crystal & symmetry & system & functional & remark & result \\
\hline
gaseous MnCp(CO)(PH3) & - & name: carbonyl(cyclopentadienyl)(phosphine)manganese & binary-encounter-Bethe (BEB) theory on G0W0 levels//ωB97X-D3(BJ) & not checked against measurements; a ground state's spin is unsure & total electron-impact ionization cross section at 50 eV 23.6 Å²; total electron-impact ionization cross section at 70 eV 25.1 Å²; total electron-impact ionization cross section at 100 eV 24.6 Å²; total electron-impact ionization cross section at 200 eV 20.0 Å²; total electron-impact ionization cross section at 500 eV 12.0 Å²; total electron-impact ionization cross section at 1000 eV 7.38 Å² \\
bilayer of GaSe-type GaInSe2 (Se-Ga-In-Se from the bottom) on SnSe2 midway between AbC AccA and AbC BaaB stacking & - & bottom-up stacking notation, uppercase anions, strained into a commensurate 1×1 cell & rev-vdW-DF2 & not checked against measurements; sensitive to the choice of valence shells & energy relative to AbC AccA stacking 19.30 meV per unit cell; interlayer spacing between the facing atomic planes 3.205 Å \\
ScPtGa & Pnma & - & r²SCAN & not checked against measurements & ballistic conductance per area (across the (001) plane) 0.389 ×10¹⁵ S/m²; ballistic conductance per area (across the (100) plane) 0.647 ×10¹⁵ S/m²; ballistic conductance per area (across the (010) plane) 0.534 ×10¹⁵ S/m²; ballistic conductance per area (across the (110) plane) 0.613 ×10¹⁵ S/m²; ballistic conductance per area (across the (101) plane) 0.594 ×10¹⁵ S/m²; ballistic conductance per area (across the (011) plane) 0.508 ×10¹⁵ S/m² \\
monoclinic ZrO2 & P21/c & Re on Zr's site, charge +3 & r²SCAN & such values missed their lab check, which had only other elements & initial-state Zr 3d binding-energy shift from the perfect crystal (one atom 3.4 Å from the defect's centre) 0.65 eV; initial-state Zr 3d binding-energy shift from the perfect crystal (mean over 2 atoms 3.5 Å from the defect's centre, the 3rd highest in value of 3 sorts there) 0.44 eV; initial-state Zr 3d binding-energy shift from the perfect crystal (mean over 2 atoms 3.5 Å from the defect's centre, the 2nd highest in value of 3 sorts there) 0.54 eV; initial-state Zr 3d binding-energy shift from the perfect crystal (one atom 3.5 Å from the defect's centre, the highest in value of 3 sorts there) 0.61 eV; initial-state Zr 3d binding-energy shift from the perfect crystal (one atom 3.6 Å from the defect's centre) 0.51 eV; initial-state Zr 3d binding-energy shift from the perfect crystal (one atom 4.0 Å from the defect's centre) 0.69 eV \\